Computed values

LAK with a full core hole on r²SCAN geometries predicts that an O atom (of a hydroxyl; neighbours Ga at 1.95 Å (which has 4 O), Zn at 1.98 Å (4 O); H at 1.002 Å; 1.0 Å from the defect) at interstitial H (charge +1; as a hydroxyl; nearest metals Ga at 2.3 Å, Zn at 2.3 Å, Zn at 2.7 Å, Ga at 2.8 Å and In at 3.0 Å) in reduced-density amorphous InGaZnO4 (ρ = 5.53 g cm⁻³) (remark: such values missed their lab check; a learned potential made the glass) has an oxygen K-edge absorption threshold shift ΔE relative to the same atom in the absence of the defect of 1.16 eV and an O K-edge XAS spectral centroid relative to that of the same atom in the absence of the defect of 0.91 eV.
r²SCAN with half a core hole gives an O atom (neighbours Ga at 1.84 Å (which has 4 O), Zn at 2.01 Å (3 O), Zn at 2.07 Å (4 O), In at 2.23 Å (6 O); 2.29 Å from the defect) at an O vacancy (charge +2; the missing O was bonded to 1 Ga and 2 Zn; nearest metals Zn at 2.0 Å, Ga at 2.4 Å, Zn at 2.7 Å, Zn at 2.8 Å and Ga at 3.3 Å) in amorphous mixed oxide of indium, gallium and zinc in the atomic proportions 2:1:3 (remark: such values missed their lab check; a learned potential made the glass; includes a lasting rearrangement of the glass) an oxygen K-edge absorption threshold shift ΔE relative to the same atom in the absence of the defect of 0.49 eV and an O K-edge XAS spectral centroid relative to that of the same atom in the absence of the defect of -0.13 eV.
r²SCAN with half a core hole gives an O atom (of a hydroxyl; neighbours Ga at 1.87 Å (which has 4 O), In at 2.19 Å (5 O); H at 0.999 Å; 1.0 Å from the defect) at interstitial H (charge +1; as a hydroxyl; nearest metals Ga at 2.4 Å, In at 2.6 Å, Ga at 2.7 Å, Ga at 2.9 Å and Ga at 3.0 Å) in a-InGaO (In:Ga = 1:5) (remark: such values missed their lab check; a learned potential made the glass) an oxygen K-edge absorption threshold shift ΔE relative to the same atom in the absence of the defect of 1.26 eV and an O K-edge XAS spectral centroid relative to that of the same atom in the absence of the defect of 1.08 eV.
LAK with a full core hole on r²SCAN geometries predicts that an O atom (neighbours Zn at 1.90 Å (which has 4 O), Zn at 1.92 Å (4 O), Zn at 1.96 Å (4 O), Zn at 2.34 Å (4 O); 2.35 Å from the defect) at an O vacancy (charge 0; the missing O was bonded to 1 Ga and 3 Zn; nearest metals Zn at 1.5 Å, Ga at 1.6 Å, Zn at 2.0 Å, Zn at 2.7 Å and Zn at 3.5 Å) in amorphous mixed oxide of indium, gallium and zinc in the atomic proportions 1:3:6 (remark: such values missed their lab check; a learned potential made the glass) has an oxygen K-edge absorption threshold shift ΔE relative to the same atom in the absence of the defect of -0.20 eV and an O K-edge XAS spectral centroid relative to that of the same atom in the absence of the defect of -0.19 eV.